First-principles data

r2SCAN+SOC gives Ca<sub>3</sub>Ru<sub>4</sub>Ga<sub>4</sub> in I-43m, no. 217 a density of states within about 0.4 eV of the Fermi level of 0.572 states/eV per atom.
hybrid DFT (HSE06) gives MnFeHfSi2 in I-4m2 a density of states within about 0.4 eV of the Fermi level of 0.270 states/eV per atom, a spin polarisation near the Fermi level of -10.36 % and a largest spin moment on one atom of 3.378 μB.
DFT (r2SCAN) predicts that RhIr2Te6 in C2/m has a density of states within about 0.4 eV of the Fermi level of 0.263 states/eV per atom.
r2SCAN+rVV10 predicts that Ag substituting for In in ZrRhNiIn in F-43m, no. 216 (1 in 8) has a density of states within about 0.4 eV of the Fermi level of 0.726 states/eV per atom.
DFT (LDA) gives La<sub>2</sub>Cu<sub>4</sub>Zn<sub>3</sub>Ga in P-4m2, no. 115 a density of states within about 0.4 eV of the Fermi level of 0.647 states/eV per atom.
DFT-PBEsol gives Nb substituting for Hf (8-fold site) in Hf<sub>5</sub>Sn<sub>3</sub> in P6<sub>3</sub>/mcm, no. 193 (1 in 20) a density of states within about 0.4 eV of the Fermi level of 0.609 states/eV per atom.
DFT (LDA) gives a neutral Ge vacancy in CaAu2GaGe in P4/nmm (30-atom cell) a density of states within about 0.4 eV of the Fermi level of 0.423 states/eV per atom.
DFT-PBEsol predicts that Ba<sub>2</sub>Rh<sub>3</sub>IrSn<sub>4</sub> in P-4m2, no. 115 has a density of states within about 0.4 eV of the Fermi level of 0.626 states/eV per atom.
DFT-PBEsol predicts that a neutral S monovacancy (site 2 of 2) in La<sub>4</sub>PtSeS<sub>2</sub> in P2/m, no. 10 (32-atom cell) has a density of states within about 0.4 eV of the Fermi level of 0.749 states/eV per atom.
HISS predicts that Y<sub>2</sub>AsSb in R-3m, no. 166 has a density of states within about 0.4 eV of the Fermi level of 0.075 states/eV per atom.
AM05 gives a neutral Ti monovacancy (site 2 of 4) in Ti<sub>9</sub>NbZn<sub>2</sub> in P4/mmm, no. 123 (24-atom cell) (remark: doubtful: the average over energy may be far from the value at the Fermi level itself, and can even change the other way) a density of states within about 0.4 eV of the Fermi level of 1.443 states/eV per atom.
DFT-PBEsol gives Mo<sub>3</sub>Al<sub>2</sub>C in P4<sub>1</sub>32, no. 213 a density of states within about 0.4 eV of the Fermi level of 0.664 states/eV per atom.
hybrid DFT (HSE06) predicts that Mn substituting for Ti (site 2 of 2) in Ti<sub>2</sub>AgAl<sub>3</sub> in P3m1, no. 156 (1 in 8) (remark: doubtful: the cells may be in different spin or electronic states, so their differences needn't come from the stated change) has a density of states within about 0.4 eV of the Fermi level of 0.405 states/eV per atom.
rVV10 predicts that a neutral Te-on-S antisite defect (site 6 of 7) in Ti<sub>2</sub>Mo<sub>2</sub>S<sub>7</sub>Te in P3m1, no. 156 (36-atom cell) has a density of states within about 0.4 eV of the Fermi level of 0.425 states/eV per atom and a largest spin moment on one atom of 0.000 μB.
vdW-DF-cx gives C substituting for N (site 2 of 3) in ScHf<sub>5</sub>N<sub>5</sub> in P-1, no. 2 (1 in 15) a density of states within about 0.4 eV of the Fermi level of 0.315 states/eV per atom.
DFT-PBEsol gives CuIrIn<sub>4</sub> in P4/mmm, no. 123 a density of states within about 0.4 eV of the Fermi level of 0.416 states/eV per atom.
TM predicts that Ti2MoCo3Si3 in Amm2 has a density of states within about 0.4 eV of the Fermi level of 0.762 states/eV per atom.
optB88-vdW predicts that As substituting for Sb in Sr4SbP2 in I-42d (1 in 4) has a density of states within about 0.4 eV of the Fermi level of 0.810 states/eV per atom.
DFT-PBEsol gives a neutral Au-on-Hf antisite defect (10-fold site) in Hf<sub>3</sub>Au<sub>5</sub> in P4/mmm, no. 123 (32-atom cell) a density of states within about 0.4 eV of the Fermi level of 0.497 states/eV per atom.
hybrid DFT (HSE06) predicts that As substituting for P (4-fold site) in Sr2Cu4GeP3 in P-4m2 (1 in 12) has a density of states within about 0.4 eV of the Fermi level of 0.238 states/eV per atom.
vdW-DF3-opt2 gives N substituting for B in hexagonal NbB<sub>2</sub> (1 in 16) a density of states within about 0.4 eV of the Fermi level of 0.381 states/eV per atom.
HISS predicts that MgSc<sub>4</sub>Ir<sub>2</sub>Cu in R-3m, no. 166 has a density of states within about 0.4 eV of the Fermi level of 0.500 states/eV per atom.
DFT (r2SCAN) predicts that Co substituting for Mn in B2 NiMn (1 in 16) has a density of states within about 0.4 eV of the Fermi level of 0.525 states/eV per atom, a spin polarisation near the Fermi level of -40.88 %, a net spin moment of the cell of 73.96 μB and a largest spin moment on one atom of 3.841 μB.
DFT-PBEsol gives LaMnSiN in P4/nmm, no. 129 a density of states within about 0.4 eV of the Fermi level of 0.464 states/eV per atom, a spin polarisation near the Fermi level of 24.59 % and a largest spin moment on one atom of 1.508 μB.